First-principles data

Calculations on Se(P) in HfZrAsP [P63mc] (substituted fraction x = 1/8) with DFT (r2SCAN) yield a cell parameter a of 3.753 Å, a c lattice constant of 12.61 Å, an average bond length at the dopant site (6 nearest neighbors) of 2.691 Å and a lattice volume change on a per-atom basis of 0.743 %.